DFT results

interstitial H in a-InGaZnO$_{4}$ cooled at a rate of 270 K ps⁻¹ / HISS (remark: a learned potential made the glass; not checked against measurements; some of its traps are shallow in r2SCAN, and may ionise in a larger cell) / standard deviation of the (+1/-1) charge transition level over sites 0.24 eV / site-to-site variation (standard deviation) of the +1/-1 level, after any energetically favourable hop at each charge 0.22 eV
surface reaction CH$_{3}$CH$_{2}$I_ads → CH$_{2}$CH$_{2}$I_ads + H_ads on Mo(110) with 2.7 × 10¹⁴ cm⁻² of preadsorbed CH$_{2}$CHCH$_{2}$, slab area 1.12 × 10⁻¹⁴ cm² per cell / optB88-vdW//rev-vdW-DF2 (remark: the same calculation in rev-vdW-DF2 missed its lab check on clean surfaces' barriers; the barrier may be too high, as the path starts above the reactants' lowest state; the clean surface's value is doubtful; the saddle is mainly another motion than the bond's breaking; further bonds break past the saddle) / transition-state energy relative to that on the clean surface, both referenced to the gas phase 0.51 eV
reaction InH$_{3}$(NH$_{3}$)(g) → InH$_{2}$(NH$_{3}$)(g) + H(g) / ωB97M-V//ωB97X-D3(BJ) (remark: not checked against measurements) / BDE(0 K) 3.19 eV
NH$_{3}$-promoted Si–N hydrolysis of the silicon nitride model cluster Si(OH)$_{3}$-NH$_{2}$ in water, 3 added explicit waters, c(etchant) = 1 mol/L, along the associative path / PBE0-D3(BJ)/SMD//B3LYP-D4 (remark: this method missed its lab check; the change with temperature is unreliable; ωB97M-V's Si-N barriers are far below those from measured etch rates) / log10 of the reaction rate per bond in 1/s from the Eyring equation at 80 °C with 1 M etchant 5.0
bare (0001) face of ruthenium, MoO2Cl2 adsorbed on a full inhibitor layer of ethanol (bound by EtOH → C2H5O* + ½ H2; 5.7 per nm²), less one molecule per cell,, 1.57 nm² of surface per supercell / rev-vdW-DF2//r²SCAN+rVV10 (remark: not checked against measurements; it binds more strongly between the inhibitors; the adsorbed precursor is ionized, so this holds only at about one per cell) / adsorption energy for molecular (undissociated) adsorption, negative if favourable -0.60 eV
bixbyite In$_{2}$O$_{3}$(111) hydroxylated to 3.4 bridging OH groups per nm², band of the skeletal bend at Mo bonded to Cl and three O (mixed with the skeletal bend at In bonded to six O; 3 modes per cell) at the reacting site after the step O-H* + MoO2Cl2 → O-MoO2Cl* + HCl, computational cell 1.8 nm² in area / PBEsol (remark: such values missed their lab check in r2SCAN+rVV10; noisy force constants; the product may have lower forms) / harmonic vibrational frequency (intensity-weighted average) 330 cm-1
gas-phase reaction SeH(OEt) → SeH2 + MeCHO / ωB97M(2)//PBE0-D3(BJ) (remark: not checked against measurements) / molar enthalpy of reaction, Δ_rH_m, at 298 K -39.9 kJ/mol
4H-SiC(0001) with each outermost Si capped by one OH, surface O atom (bonded to H and Si, and to Al of the adsorbate; donating an H bond to O; 0.1 Å above the adsorbate-free surface's top heavy atom) beside intact adsorbed AlMe2Cl, adsorbed at a surface density of 1.02 × 10¹⁴ per cm² / PBEsol ΔSCF on r²SCAN+rVV10 geometries (remark: its lab check passed, but had no case like this; an idealized termination) / binding energy E$_{b}$ of the oxygen 1s level with respect to the vacuum level of the surface without adsorbates (calibrated to one measured line) 537.39 eV
In-doped polar orthorhombic ZrO$_{2}$ (Pca2₁) with In on 6.25% of cation sites and charge-compensating vacancies on 1.56% of O sites, (111) layer strained biaxially by -2%, random alloy modelled by a single Zr$_{30}$In$_{2}$O$_{63}$ SQS, no domain walls, long axis as 1 and polarization direction as 3, fluorite taken as the nonpolar reference / r²SCAN+rVV10 / frozen-ion piezoelectric stress coefficient e33 0.62 C m⁻² / internal-strain part of the piezoelectric stress constant e33 -2.51 C m⁻² / frozen-ion elastic constant C33 443 GPa
thermal ALD of NiSi2 on Si-terminated NiSi2(111) from Ni(CO)4, then SiH3N(CH3)2, doses: 10 Pa for 2 s then 100 Pa for 10 s, with 5 s purges / a mean-field microkinetic model on rev-vdW-DF2 (worse than guessing on published processes) (remark: this model missed its lab check; growth from the precursor alone may be false; the model has no sink for the precursor's carbon, so any that stays limits growth; unlimited, CVD-like growth from an endless supply of gas) / net number of Ni atoms deposited per unit area per cycle at 300 °C 1.5 atoms/nm² / net number of Si atoms deposited per unit area per cycle at 300 °C 2.9 atoms/nm² / net number of Ni atoms deposited per unit area per cycle at 400 °C 2.2 atoms/nm² / net number of Si atoms deposited per unit area per cycle at 400 °C 4.5 atoms/nm²
bare TiSi$_{2}$(001) in the C54 phase, reaction MoCl5 → MoCl4* + Cl* at a full inhibitor layer of butanal (bound by butanal → C4H7O* + H*; 3.8 per nm²), less one molecule per cell,, cell footprint 1.57 nm², gas pressure set to 10 Pa / transition-state theory on rev-vdW-DF2//r²SCAN+rVV10 (remark: not checked against measurements; an unconfirmed saddle; other bonds change too; the inhibitors move aside, over an unknown barrier; the slab has a lower form; with estimated vibrations) / base-10 logarithm of the reverse rate coefficient in s⁻¹ at 400 °C 7.1 / log10 γ (γ = reaction probability per collision) at 400 °C 0.0
zinc-blende BN, Fe$_\text{B}$ center / DD-RSH-CAM (remark: this method missed its lab check on levels) / ZPL (h⁺ capture at q = -1) 4.01 eV / relaxation energy E$_{rel}$ (hole capture, initial charge -1) 0.44 eV / mean phonon energy of the q → q + 1 hole-capture transition with q = -1 145 meV / lower-bound estimate of the Huang–Rhys parameter S for hole trapping in charge state -1 3.0 / classical hole capture barrier (q = -1) 7.24 eV / luminescence peak if a centre of charge -1 captures a hole radiatively 3.57 eV
ReAl$_{6}$ [Cmcm], anti-site disordering, chemical long-range order 0.00 on a scale from 0 for random to 1 for ordered / r²SCAN on PBEsol geometries (remark: the perfect host distorts too; the lattice partly rebuilt itself on relaxing; a cell changed shape, which a film might not allow; not fully relaxed) / Fermi-level DOS per atom 0.35 states/(eV atom) / excess energy per atom over the defect-free crystal 0.179 eV atom⁻¹
Cl-covered Si(111), reaction SiH3(g) + Cl* → SiH3Cl(g) (abstraction by a radical) at a surface Si atom, 1.15 nm² cell / HSE06-D3(BJ)//r²SCAN+rVV10 (remark: its k-points omit Γ, so the gap may be too wide) / calculated E$_{LUMO}$ − E$_{HOMO}$ of the thin slab before the step (surface states counted) 1.62 eV / vacuum-referenced highest occupied level of the unreacted slab -6.32 eV / E$_{LUMO}$ − E$_{vac}$ of the slab before reaction -4.70 eV / calculated energy gap of the thin slab including surface states at the reaction's saddle point 0.65 eV / calculated HOMO–LUMO gap of the thin slab after reaction (including surface states, any gaseous by-product removed) 1.51 eV / E$_{HOMO}$ − E$_{vac}$ of the slab after the reaction step with any gaseous product removed -6.31 eV
Σ = 21 (541) symmetrical tilt boundary about [$\bar{1}$11] in f.c.c. silver / RPBE (remark: not checked against measurements; may depend on the cell's size) / work of separation 0.96 J/m2
an isolated pair of neutral Mg and Y atoms, lowest electronic state found, positive if the Y end is positive / scalar-relativistic r²SCAN / dipole moment at R = 0.2 Å -1.38 D / dipole moment at R = 0.25 Å 2.14 D / dipole moment at R = 0.3 Å 2.44 D / dipole moment at R = 0.35 Å 2.87 D / dipole moment at R = 0.4 Å 3.42 D / dipole moment at R = 0.45 Å 4.06 D
gaseous Si5H12, name: neopentasilane / binary-encounter-Bethe (BEB) theory on Hartree-Fock orbitals with an ωB97M-V threshold (remark: not checked against measurements) / electron-impact total ionization cross section (TICS) at 70 eV 21.1 Å² / electron-impact total ionization cross section (TICS) at 100 eV 19.4 Å² / electron-impact total ionization cross section (TICS) at 200 eV 14.2 Å² / electron-impact total ionization cross section (TICS) at 500 eV 7.77 Å² / electron-impact total ionization cross section (TICS) at 1000 eV 4.58 Å²
missing oxygen atom in amorphous Ga-Zn oxide with an Ga-to-Zn atomic ratio of 1:2, 156-atom supercell, sample 3 / DD-PBE0 + transition-state theory with r²SCAN prefactors (remark: a learned potential made the glass; not checked against measurements; corrected for the glass's own relaxation) / log₁₀(D / cm² s⁻¹) in charge state +2 at 100 °C -18.1 / log₁₀(D / cm² s⁻¹) in charge state +2 at 200 °C -14.5 / log₁₀(D / cm² s⁻¹) in charge state +2 at 300 °C -12.2 / log₁₀(D / cm² s⁻¹) in charge state +2 at 400 °C -10.7
surface obtained from bare a-HfO$_{2}$ by exchanging 0.8 O per nm² for 2 Br apiece, periodic surface cell, 1.20 nm² in area / RPBE//r²SCAN+rVV10 (remark: one patch of a glass that a learned potential made) / surface-modification-induced change in vacuum level relative to the electrostatic potential at the slab center 0.52 eV
amorphous In-Ga-Zn oxide (In:Ga:Zn = 4:1:1), O atom (bonded to 4 In; 3.01 Å from the defect) at interstitial H (charge +1; as a hydroxyl; nearest metals In at 2.7 Å, In at 2.8 Å, In at 2.9 Å, In at 3.0 Å and In at 3.1 Å) / r2SCAN (remark: not checked against measurements; a learned potential made the glass; includes a lasting rearrangement of the glass; without the cell's charged background, about 0.2 eV higher per unit of positive charge; with the core hole its sign may differ) / O 1s binding energy shift in the initial-state approximation, relative to the O mean in the pristine film 0.16 eV / initial-state O 1s core-level binding energy shift relative to the same atom in the defect-free structure -0.56 eV
adsorbate-free Ir (111) facet, P atom (in ClP; bonded to Cl, and to 3 Ir of the surface) of reacted PCl3 (split into ClP (on Ir) and 2 × Cl (on Ir)), adsorbed at a surface density of 0.98 × 10¹⁴ per cm² / r²SCAN ΔSCF on r²SCAN+rVV10 geometries (remark: not checked against measurements; other products may be lower) / shift in P 2p3/2 core ionisation energy (binding energy plus adsorbate-free surface work function) relative to phosphorus attached to 3 Cl in PCl$_{3}$ gas -4.19 eV / initial-state component of the P 2p3/2 XPS chemical shift with respect to P coordinated by 3 Cl in gaseous PCl$_{3}$, after addition of the adsorbate-free substrate's work function -0.54 eV / P 2p3/2 binding-energy shift due to final-state effects, relative to phosphorus bonded to 3 chlorine atoms in gaseous PCl$_{3}$, after adding the work function of the surface without adsorbates -3.65 eV
oxidative attack of Cl$_{2}$ on the Ga–P bond of the Ga(OH)$_{2}$(H$_{2}$O)–PH$_{2}$ cluster model of GaP in water, microsolvated by 3 additional H2O, c(etchant) = 1 mol/L, oxidation in multiple steps / ωB97M-V/SMD//B3LYP-D4 (remark: this method missed its lab check; rough, as its top isn't a saddle; the metal has fewer neighbors than in many solids, so may react far more easily than its film; the metal may hold too few waters; ωB97M-V's barriers on metals are below measured ones) / ΔG‡(25 °C, largest rise from reactants or any earlier minimum) 6.4 kJ/mol / log10 of the reaction rate per bond in 1/s from the Eyring equation at 25 °C with 1 M etchant 11.7
polar orthorhombic (Pca21) Hf0.5Zr0.5O2 with Sr on 3.12% of the cation sites and compensating vacancies on 1.56% of the O sites, stress-free, one quasi-random Zr16Hf15SrO63 cell, single domain, axis 1 the long one and 3 along the polarization as counted from fluorite / r2SCAN (remark: not checked against measurements) / second-order elastic constant C44 87 GPa / second-order elastic constant C55 80 GPa / second-order elastic constant C66 115 GPa
process MoFCl$_{4}$(g) + e⁻ → MoFCl$_{3}$(g) + Cl⁺(g) + 2e⁻ / B2GP-PLYP-D3(BJ)//ωB97X-D3(BJ) (remark: not checked against measurements) / thermochemical reaction threshold ΔE(0 K) 15.09 eV
[Ga(C$_{2}$O$_{4}$)$_{2}$(H$_{2}$O)$_{2}$]⁻ in aqueous solution, octahedral, singlet, ligand bound by 4 carboxyl O; ligand, in any protonation state: oxalate / B3LYP-D4/C-PCM with no outer waters / O-H bond distance (most positive H) 0.973 Å / E$_{ZPE}$ 272.1 kJ/mol / Ga coordination number 6
tetragonal (P42/nmc) phase of Hf$_{0.5}$Zr$_{0.5}$O$_{2}$ doped with Be on 3.12% of cation sites, with 1.56% of the O sites vacant for charge compensation, on a (111) polar-phase template at +2% epitaxial strain, in its own energetically favored orientation, one Zr$_{16}$Hf$_{15}$BeO$_{63}$ quasirandom configuration / r²SCAN+rVV10 (remark: the tetragonal cell is distorted, and is tetragonal only on average) / average Bader charge per Be atom 1.76 e / average Bader charge per Hf atom 2.73 e / average Bader charge per Zr atom 2.69 e / average Bader charge per O atom -1.36 e
clean GaAs(001)-β2(2×4), reaction AsH3(g) → AsH2* + H* (dissociative adsorption) at the two atoms of one dimer (bare As and bare As), the dimer is a top one, 2.55 nm² cell / transition-state theory on r²SCAN+rVV10 (remark: this method missed its lab check on barriers; a higher saddle may lie on the way) / log10 of the rate in s⁻¹ per unoccupied site for gas-phase reactant at 1 Torr crossing the barrier at 400 °C -9.1 / log10 of the rate in s⁻¹ per unoccupied site for gas-phase reactant at 1 Torr crossing the barrier at 550 °C -6.8 / log10 of the rate in s⁻¹ per unoccupied site for gas-phase reactant at 1 Torr crossing the barrier at 700 °C -5.1
AlMe3 adsorbed on α-cristobalite SiO2(101) with 4.9 Si-H per nm², molecular adsorption, coverage 0.61 nm⁻² / r²SCAN+rVV10 (remark: not checked against measurements) / energy of adsorption from one-half of an isolated hexamethyldialuminum molecule -0.02 eV
the 180° domain wall on (31-40) in wurtzite LiI, an IDB* with a kink every 3½ cells, whose step moves those kinks / PBEsol (remark: not checked against measurements) / areal energy density of the domain wall 25.6 mJ/m² / energy barrier for domain-wall motion by one step, per unit area 14.6 mJ/m² / polarisation change across the domain wall 44.6 μC/cm2
Ca-V co-doped wurtzite AlN with 8.33% Ca and 4.17% V on the cation sites, stress-free, single Al$_{42}$Ca$_{4}$V$_{2}$N$_{48}$ special quasirandom structure, lowest-barrier path found without constraints for polarization reversal in 48 formula units / PBEsol (remark: not checked against measurements) / polarization switching barrier 65.6 meV per formula unit
B-doped Si (Fd-3m, 3.9×10²⁰ cm⁻³, 0.781 at.% substitutional B), periodically repeated neutral dopants, lattice constants fixed at the undoped r2SCAN values, no SOC / TASK on r²SCAN geometries (remark: not checked against measurements) / depth of the Fermi level below the VBM (pristine host, same hole density, compensating jellium) 0.187 eV
amorphous Si$_{3}$N$_{4}$, surface groups: 4.3 NH$_{2}$/nm² + 4.3 NH/nm², reaction Ru(tmm)(CO)3 → Ru(tmm)(CO)2* + CO (Ru(tmm)(CO)3 = tricarbonyl(trimethylenemethane)ruthenium) at a full inhibitor layer of dichlorodimethylsilane (bound by SiMe2Cl2 + H* → SiC2H6Cl* + HCl; 2.6 per nm²), less one molecule per cell,, 1.16 nm² of surface per supercell / ωB97M-V//r²SCAN+rVV10 (remark: not checked against measurements; an unconfirmed saddle; its edge-sharing tetrahedra may be unusually reactive; one patch of a glass that a learned potential made; the slab has a lower form) / E$_{TS}$ − E(separated reactants) 1.08 eV / activation barrier from the adsorbed state 1.73 eV / E$_{TS}$(inhibited) − E$_{TS}$(uninhibited), each at its best site 0.23 eV